{"compound": "monoclinic TaMoSiC3", "space_group": "Cm", "method": "r2SCAN meta-GGA", "bulk modulus [GPa]": 223}
{"compound": "cubic Ti4N", "space_group": "Pm-3m", "method": "r2SCAN meta-GGA", "bulk modulus [GPa]": 167}
{"compound": "cubic Cs2InCrI6", "space_group": "Fm-3m", "method": "DFT (PBEsol)", "remark": "not the ground state", "bulk modulus [GPa]": 18}
{"compound": "monoclinic W2SeTe3", "space_group": "P2/m", "method": "rVV10", "bulk modulus [GPa]": 43}